With r2SCAN, we obtain for InSb (101) [#136] (12.0 Å film) a surface energy of 0.40 J/m2.
Calculations on Bi2CuO4 (100) [#139] (5.9 Å film) with SevenNet-0 (machine-learned potential) yield a surface energy of 0.67 J/m2.